Ce2CuPtIn (Pmc21); r²SCAN; average nearest-neighbor distance around Cu (CN = 9) 2.959 Å
(1 0 0) LaRhGa surface (P4/nmm), 8.6 Å film; r2SCAN+D3(BJ)+SOC; density of states within about 0.2 eV of the Fermi energy 0.664 states/eV per atom
NbGaF6 (R-3), neutral Ga vacancy, 32-atom cell; HSE; calculated HOMO-LUMO energy gap ΔEHL 0.000 eV
Zr4TiN5 (I4/m); r²SCAN; atomic volume 11.6 Å3/atom
Sr2ZnSbP (Ima2); AM05 (remark: doubtful: it includes the strain energy of another functional's geometry); ΔH_mix relative to Sr2ZnSb2 (Ibam) and Sr2ZnP2 (Ibam) 38.36 meV atom⁻¹
alpha′-Ag3In (Pm-3m), As substituting for In, 1 in 8; r²SCAN; unit cell dimension a 4.184 Å; average nearest-neighbor distance at the 12-coordinate dopant site 2.949 Å; relative change in volume per atom -0.084 %
Ta2Se (P4/nmm); rVV10; ΔEf -0.39 eV per atom
Pt5Sn (Cmmm); PET-OMAD-S (machine-learned potential); arithmetic mean of the Voigt and Reuss shear moduli 49.24 GPa; Young's modulus (Voigt–Reuss–Hill average) 137.8 GPa; isotropic Poisson ratio (VRH) 0.400; polycrystalline longitudinal sound velocity 3.909 km s⁻¹; transverse wave speed cT in a polycrystalline solid 1.597 km s⁻¹; Debye temperature from elastic constants 215.0 K